When TiO₂ in the rutile structure with Ti partially replaced by Sr and Ta (1 and 2, respectively, in 16 formula units) (lowest arrangement found, stress-free, space group P1, the ideal rutile cell's axes a ≤ b) is calculated with DFT (LDA) (remark: the same calculation in PBEsol on the r2SCAN+rVV10 structure missed its lab check; the rutile cell can't hold a distortion that may lower it), the ion-clamped dielectric constant in the a direction is 6.85, the ε^∞_bb is 6.85 and the high-frequency dielectric constant along c is 7.86.

We ran DFT-PBEsol on B/Ta co-substituted anatase TiO₂ with 1 B and 1 Ta on the Ti sublattice per 16 f.u. (lowest arrangement found, stress-free, space group P1, the ideal anatase cell's axes a ≤ b) (remark: the same calculation in PBEsol on the r2SCAN+rVV10 structure missed its lab check) and found that its ion-clamped dielectric constant in the a direction is 6.32, its ε^∞_bb is 6.49 and its high-frequency dielectric constant along c is 5.93.

When a perovskite SrHfO₃ supercell of 8 formula units with 1 Sr replaced by Bi and another 1 by Li (lowest arrangement found, stress-free, space group Pm, pseudocubic axes a ≤ b ≤ c) is calculated with PBEsol on r2SCAN+rVV10 geometries (remark: this method missed its lab check), the ion-clamped dielectric constant in the a direction is 4.60, the ε^∞_bb is 4.55 and the high-frequency dielectric constant along c is 4.58.

We ran DFT-PBEsol on perovskite BaZrO3 with 2 Y for Zr and 1 O vacancy in 8 formula units (lowest arrangement found, stress-free, space group Pmm2, pseudocubic axes a ≤ b ≤ c) (remark: the same calculation in PBEsol on the r2SCAN+rVV10 structure missed its lab check) and found that its ion-clamped dielectric constant in the a direction is 4.78, its ε^∞_bb is 4.71 and its high-frequency dielectric constant along c is 4.79.

We ran DFT (LDA) on perovskite BaZrO3 with 1 Al for Zr and 1 interstitial H in 8 formula units (lowest arrangement found, stress-free, space group P1, pseudocubic axes a ≤ b ≤ c) (remark: the same calculation in PBEsol on the r2SCAN+rVV10 structure missed its lab check) and found that its ion-clamped dielectric constant in the a direction is 4.82, its ε^∞_bb is 4.83 and its high-frequency dielectric constant along c is 4.79.